Computed values

1. α-Zn3P2 (P42/nmc), Ru substituting for Zn (site 3 of 3), 1 in 24: HSE06 (remark: doubtful: it includes the strain energy of another functional's geometry) ΔE_sub 1.86 eV